Simulation summary

When CoRh (P-6m2, hexagonal) is calculated with WC, the magnetic moment per atom is 1.3 μB per atom.
We ran PBE on Ni4Sb9Sn3 (Cm, monoclinic) and found that its heat of formation is -0.1 eV per atom.
We ran PBEsol on strontium aluminum tantalate (Sr2AlTaO6) (P4/mmm, tetragonal) (+1.5% biaxial strain in the (110) plane) and found that its total energy per atom referenced to zero strain is 5.454 meV atom⁻¹ and its average in-plane stress (σxx + σyy)/2 (tensile > 0) is 5.001 GPa.
When AgFLuP (R3m, rhombohedral) is calculated with revPBE+D3(BJ), the calculated smallest direct gap is 0.719 eV.
When B1 cadmium sulfide is calculated with GW (G0W0@PBE), the calculated smallest direct gap is 2.462 eV. Measurements on CdS (P63mc) find a band gap of 2.4 eV (bulk).
We ran PBEsol on ordered Sc0.5Al0.5N (R-3m, rhombohedral) (at 12 GPa) and found that its cell volume per atom is 9 Å³/atom.
We ran PBEsol on ordered MnS0.5Se0.5 (R-3m, rhombohedral) (+3.6% biaxial strain in the (11-20) plane, other dimensions held) (remark: not the ground state) and found that its average DOS within approximately ±0.2 eV of the Fermi level is 0.570 states/eV per atom, its Fermi velocity averaged over the Fermi surface is 4.758 10⁵ m/s, its degree of spin polarisation around EF is -12.00 %, its maximum spin magnetic moment on a single atom is 3.925 μ_B, its total energy per atom referenced to zero strain is 17.85 meV atom⁻¹ and its average in-plane stress (σxx + σyy)/2 (tensile > 0) is 4.689 GPa.
When ordered Mg2Sn0.5Si0.5O4 (P3m1, trigonal) (+0.5% uniaxial strain along [0001]) is calculated with PBEsol, the hole effective mass (harmonic mean over directions) is 3.439 m_0, the total energy per atom referenced to zero strain is 0.201 meV atom⁻¹ and the σ (uniaxial, tension positive) is 1.352 GPa.
We ran PBE on silver(II) oxide (AgO) (P4_2/mmc, tetragonal) (+0.8% biaxial strain in the (001) plane) and found that its lowest optical-branch frequency at the BZ center (negative for an imaginary mode) is 112.5 cm-1.
We ran r²SCAN on C2SiTaTi2 (P-6m2, hexagonal) (+1.6% uniaxial strain along [11-20], other dimensions held) and found that its ⟨dNN⟩ is 2.234 Å, its minimum first-shell distance around Si is 2.662 Å and its d_max from Si to its first coordination shell is 2.715 Å.
When ordered Ga0.4In0.2Al0.4N (R3m, rhombohedral) (+1% biaxial strain in the (0001) plane) is calculated with PBE, the calculated Eg is 1.2 eV.
When Mg2Zn2S3Se (P3m1) is calculated with r²SCAN, the heat of formation is -1.2 eV per atom.
We ran PBE on Cr2MnSb3 (P-3m1, trigonal) and found that its average DOS within approximately ±0.4 eV of the Fermi level is 0.607 states/eV per atom, its degree of spin polarisation around EF is 9.25 % and its maximum spin magnetic moment on a single atom is 2.816 μ_B.
When Al2InMn3O9 (Cmc2_1, orthorhombic) is calculated with r²SCAN, the maximum spin magnetic moment on a single atom is 3.580 μ_B.
When ordered Si0.5Ge0.5 (Pmma, orthorhombic) is calculated with PET-MAD-S 1.6 (machine-learned potential), the cell volume per atom is 21 Å³/atom.
When a sheet of SnPt2S2Te3Se (+2.4% uniaxial strain along a shortest lattice vector, other dimensions held) is calculated with vdW-DF-cx (remark: doubtful), the electron affinity is 4.2 eV.